Computed values

According to DFT (PBEsol), TiNb3C2N2 (space group I4/mmm) (remark: without LO-TO splitting) has a highest-frequency Γ mode without LO–TO splitting of 604 cm-1.
According to MACE-MPA-0 (machine-learned potential), orthorhombic ordered Sc₀.₂In₀.₆Ga₀.₂N (space group Imm2) has a V/N of 14.9 Å3/atom.